MoS2, S primary knock-on atom (PKA), 2H, PKA with 3 Mo neighbours, 150 atoms, T = 0 K, r2SCAN+rVV10 lattice, direction [-0.18 -0.82 1 0.12], 50° from the closest bond vector, passing 0.8 Å from the Mo atom 3.9 Å ahead, one run with E_PKA = 24.8 eV | r²SCAN (remark: not checked against measurements) | energy stored in the relaxed damage: 6.01 eV
Si2N2O, N primary knock-on atom (PKA), sinoite lattice with c < b < a, 3-fold Si-coordinated site, cell size 200 atoms, temperature 0 K, knock-on direction ca. 3° from antiparallel to a site-to-neighbour bond, 60° off the vector to a bonded neighbour, 14° off the c axis, N atom 2.5 Å ahead with a lateral offset of 1.1 Å, one simulation with 15.7 eV transferred to the struck atom | HSE06 on r2SCAN geometries (remark: not checked against measurements) | energy stored in the relaxed damage: 8.81 eV
InP (space group F-43m), P primary knock-on atom (PKA), 4 In nearest neighbours, 144-atom supercell at 0 K, initial velocity ~3° from [111] and 68° from the vector to one of those neighbours, aimed to miss the In atom 4.4 Å ahead by 2.2 Å | r2SCAN molecular dynamics (remark: not checked against measurements) | energy stored in the relaxed damage (after a recoil of 9.09 eV): 5.24 eV | energy stored in the relaxed damage (after a recoil of 9.95 eV): 3.78 eV
WS2, recoiling S atom, 2H polytype, bonded to 3 W, 150-atom cell at 0 K, at r2SCAN+rVV10's lattice, kicked along [-1 0.24 0.76 0.03], 38° from pointing at a bonded neighbour, on a line that passes 0.9 Å from the S atom 3.0 Å ahead, one trajectory after a recoil of 20.6 eV | RPBE on r2SCAN geometries (remark: not checked against measurements) | energy stored in the relaxed damage: 6.88 eV
AlF3, F primary knock-on atom (PKA), α-AlF3, CN = 2 (Al), 176 atoms, 0 K, knock-on along the Miller–Bravais direction [0.86 0.14 -1 0.32], 29° from the closest bond, miss distance 0.9 Å to the Al atom 1.6 Å in front, one MD run with 29.7 eV PKA energy | RPBE on r2SCAN geometries (remark: not checked against measurements) | energy stored in the relaxed damage: 5.59 eV
BN, N primary knock-on atom (PKA), hexagonal BN structure, atom with 3 B neighbours, 192 atoms at 0 K, lattice from r2SCAN+rVV10, recoil direction [0.76 -1 0.24 -0.22] (24° from a bond), passing 0.6 Å from the B atom 1.3 Å along the path | r2SCAN molecular dynamics (remark: not checked against measurements) | energy stored in the relaxed damage (after a recoil of 32.6 eV): 9.33 eV | energy stored in the relaxed damage (after a recoil of 35.7 eV): 9.30 eV
WSe2, W primary knock-on atom (PKA), 2H, PKA with 6 Se neighbours, 150 atoms, T = 0 K, r2SCAN+rVV10 lattice, direction [-0.32 1 -0.68 -0.47], 16° from the closest bond vector, passing 0.7 Å from the Se atom 2.4 Å ahead, one run with E_PKA = 29.7 eV | RPBE on r2SCAN geometries (remark: not checked against measurements) | energy stored in the relaxed damage: 8.24 eV
Sb2Te3, recoiling Sb atom, tetradymite structure, bonded to 6 Te, 140-atom cell at 0 K, at r2SCAN+rVV10's lattice, kicked about 3° off [0001], 53° from pointing at a bonded neighbour, on a line that passes 2.2 Å from the Te atom 4.8 Å ahead, one trajectory after a recoil of 4.38 eV | RPBE on r2SCAN geometries (remark: not checked against measurements) | energy stored in the relaxed damage: 1.12 eV
InGaZnO4, O primary knock-on atom (PKA), layered Ga/Zn-ordered phase, b < a < c, coordinated to 1 Ga + 3 In, 182 atoms, T = 0 K, direction about 3° from [001] at 56° to the closest bond, passing 1.7 Å from the O atom 4.5 Å along the path, one run at 15.7 eV recoil | PBEsol on r2SCAN geometries (remark: not checked against measurements) | energy stored in the relaxed damage: 4.67 eV
ordered In0.5Ga0.5As, As primary knock-on atom (PKA), zinc blende with CuAu ordering, recoil atom bonded to 2 Ga and 2 In, 144-atom cell, T = 0 K, recoil along [0.53 -1 -0.79], 57° away from the closest nearest-neighbour bond direction, passing 1.5 Å from the In atom 4.7 Å ahead | r2SCAN molecular dynamics (remark: not checked against measurements) | energy stored in the relaxed damage (after a recoil of 11.9 eV): 6.18 eV
HfO2, Hf primary knock-on atom (PKA), baddeleyite, monoclinic angle β = 99°, a < b < c, 7 O nearest neighbours, 192-atom box at 0 K, PKA ~3° off the line of a bond, moving toward that neighbour, 3° off the direction to a bonded neighbour, 112° from c, path passing 0.2 Å from the O atom 2.0 Å in front, single trajectory with a 51.4 eV PKA | r²SCAN (remark: not checked against measurements) | energy stored in the relaxed damage: 13.37 eV
AlSb (space group F-43m), Sb primary knock-on atom (PKA), single 13.1 eV recoil event, 4 Al nearest neighbours, 144-atom supercell at 0 K, initial velocity ~3° from [100] and 52° from the vector to one of those neighbours, aimed to miss the Al atom 4.7 Å ahead by 2.0 Å | r²SCAN (remark: not checked against measurements) | energy stored in the relaxed damage: 7.42 eV